{"formula": "4H-carborundum", "case": "complex formed by a carbon self-interstitial and a vanadium dopant on a silicon site, 4H phase, q = +3, Si lattice site with 4 Si–C distances of 1.88–1.89 Å", "xc": "r²SCAN", "remark": "such values missed their lab check", "initial-state C 1s binding-energy shift from the perfect crystal (one atom 0.9 Å from the defect's centre) [eV]": 3.83, "initial-state C 1s binding-energy shift from the perfect crystal (one atom 1.5 Å from the defect's centre) [eV]": 3.11, "initial-state C 1s binding-energy shift from the perfect crystal (mean over 2 atoms 2.1 Å from the defect's centre, the lower in value of 2 sorts there) [eV]": 1.68, "initial-state C 1s binding-energy shift from the perfect crystal (one atom 2.1 Å from the defect's centre, the higher in value of 2 sorts there) [eV]": 2.29, "initial-state C 1s binding-energy shift from the perfect crystal (one atom 2.9 Å from the defect's centre) [eV]": 2.57, "initial-state C 1s binding-energy shift from the perfect crystal (mean over 2 atoms 3.7 Å from the defect's centre) [eV]": 0.97}